Simulation summary

Task: estimate the vdW-DF-cx result for CuHg2BSe2S2 (#1) (remark: doubtful: it includes the strain energy of another functional's geometry).
Answer: alloy formation enthalpy from the I-4 parent compounds CuHg2BS4 and CuHg2BSe4 -4.092 meV per atom

Q: What does PBEsol give for the (100) facet of TiRh2Si (titanium rhodium silicide) (#139) (7.8 Å slab)?
A: The specific surface energy is 2.43 J/m2.